DFT results

r2SCAN gives ThWB₄ (Cmmm) an energy of formation of -0.56 eV/atom. r2SCAN predicts that Lu₆TeO₁₂ (R3̄) (remark: without LO-TO splitting) has a top optical phonon of 713 cm-1.